DFT results

The (010) surface of K2AgTaS4 (Fddd) (13.5 Å film) was studied in LAK (remark: doubtful: it includes the strain energy of another functional's geometry), where its specific surface energy equals 0.24 J/m^2.

Within EAM (force field), the (100) TiMo surface (Cmmm, #65) (7.9 Å film) is found to have a specific surface energy of 2.02 J/m^2.

Within DFT (LDA), the (100) surface of ZrTiSi2 (Pmn21) (5.6 Å film) (remark: doubtful: it includes the strain energy of another functional's geometry) is found to have a specific surface energy of 2.23 J/m^2.

Within PBE+D3(BJ), the (111) Mg₃Cd surface (Pm-3m, #221) (12.7 Å film) (remark: doubtful: it includes the strain energy of another functional's geometry) is found to have a specific surface energy of 0.80 J/m^2.

Within DFT-PBE, the (11-20) Nb₄CNS₂ surface (P-3m1, #164) (8.3 Å film) is found to have a specific surface energy of 1.49 J/m^2.

the (100) Cd₂ZnS₂Se surface (I-4m2, #119) (4.1 Å film) was studied in vdW-DF-cx (remark: doubtful: it includes the strain energy of another functional's geometry), where its specific surface energy equals 0.48 J/m^2.

Within SCAN, the (11-20) sodium lanthanum oxide surface (R-3m, #166) (7.2 Å film) (remark: doubtful: it includes the strain energy of another functional's geometry) is found to have a specific surface energy of 1.07 J/m^2.

the (11-20) TiTaC surface (R3m, #160) (6.2 Å film) was studied in PET-OMat-S (machine-learned potential), where its specific surface energy equals 2.95 J/m^2.

Within PET-OMat-S (machine-learned potential), the (110) YPtCd surface (I4mm, #107) (12.9 Å film) is found to have a specific surface energy of 0.80 J/m^2.

the (0001) tellurium surface (P3₁21, #152) (6.0 Å film) was studied in DFT-r2SCAN, where its specific surface energy equals 0.29 J/m^2.

Within DFT-PBE, the (11-20) SrMgSeTe surface (R3m, #160) (8.7 Å film) is found to have a specific surface energy of 0.41 J/m^2.

Within DFT (LDA), the (100) Ni₂GeSi surface (P2₁, #4) (4.5 Å film) is found to have a specific surface energy of 0.95 J/m^2.

When SiO2 (amorphous) is measured, the mean surface energy is 0.26 J/m² (296 K, total surface energy, anhydrous, heat of solution). Within DFT-PBE, the (001) alpha-cristobalite silica surface (8.6 Å film) (remark: doubtful: it includes the strain energy of another functional's geometry) is found to have a specific surface energy of 2.03 J/m^2.

Within DFT-r2SCAN, the (001) surface of FeB-type MnB (Pnma) (8.2 Å film) (remark: doubtful: it includes the strain energy of another functional's geometry) is found to have a specific surface energy of 3.41 J/m^2.

the (010) TaVH surface (Fdd2, #43) (6.8 Å film) was studied in r2SCAN+rVV10 (remark: doubtful: it includes the strain energy of another functional's geometry), where its specific surface energy equals 2.37 J/m^2.

Within DFT-PBE, the (010) PtNiGeSi surface (Pmc2₁, #26) (17.6 Å film) (remark: doubtful: it includes the strain energy of another functional's geometry) is found to have a specific surface energy of 1.76 J/m^2.

The (10-10) surface of TiNbC2 (R-3m) (3.6 Å film) was studied in DFT-PBE, where its specific surface energy equals 2.78 J/m^2.

Within r2SCAN+SOC, the (010) surface of BaAg2TiS4 (I222) (7.0 Å film) (remark: doubtful: it includes the strain energy of another functional's geometry) is found to have a specific surface energy of 0.26 J/m^2.

Within MEAM (force field), the (10-10) PdCo₂ surface (P-3m1, #164) (9.1 Å film) is found to have a specific surface energy of 2.01 J/m^2.

Within PET-OMAD-S (machine-learned potential), the (001) ZrSi2-type hafnium digermanide surface (3.8 Å film) is found to have a specific surface energy of 1.38 J/m^2.

Within DFT-r2SCAN, the (010) Pd₄Ni₂Si₃ surface (Amm2, #38) (15.9 Å film) is found to have a specific surface energy of 1.98 J/m^2.

the (010) WMo surface (Cmme, #67) (4.4 Å film) was studied in DFT-PBEsol, where its specific surface energy equals 3.21 J/m^2.

Within EAM (force field), the (010) W₃Mo surface (Immm, #71) (6.8 Å film) is found to have a specific surface energy of 2.46 J/m^2.

The (11-20) surface of Ca3S2Se (P-6m2) (8.0 Å film) was studied in DFT-r2SCAN, where its specific surface energy equals 0.85 J/m^2.

In the lab, Au (fcc, Fm-3m) shows a mean surface energy of 1.4 J/m² (solid surface tension). The (111) surface of Au (Fm-3m) (11.7 Å film) was studied in DFT-PBE (remark: doubtful: it includes the strain energy of another functional's geometry), where its specific surface energy equals 0.59 J/m^2.

Within DFT-PBE, the (100) surface of PtPdSi (I-4m2) (8.2 Å film) (remark: doubtful) is found to have a specific surface energy of 1.23 J/m^2.

The (100) surface of HgSO4 (Pmn21) (16.4 Å film) was studied in DFT-PBEsol, where its specific surface energy equals 0.32 J/m^2.

Within PET-MAD-S 1.6 (machine-learned potential), the (010) CaZrGa₂Pb₂ surface (Amm2, #38) (8.7 Å film) is found to have a specific surface energy of 0.79 J/m^2.

Within DFT (LDA), the (100) surface of R-Nb2O5 (C2/m) (19.3 Å film) (remark: doubtful: it includes the strain energy of another functional's geometry) is found to have a specific surface energy of 0.95 J/m^2.

The (100) surface of LaIrGe3 (I4mm) (4.4 Å film) was studied in DFT-r2SCAN, where its specific surface energy equals 1.11 J/m^2.

The (11-20) surface of CdMnSe2 (R3m) (4.3 Å film) was studied in MACE-MPA-0+D3(BJ) (machine-learned potential), where its specific surface energy equals 0.51 J/m^2.

The (10-10) surface of C14 SrMg2 (P63/mmc) (11.1 Å film) was studied in DFT-PBE (remark: doubtful: it includes the strain energy of another functional's geometry), where its specific surface energy equals 0.53 J/m^2.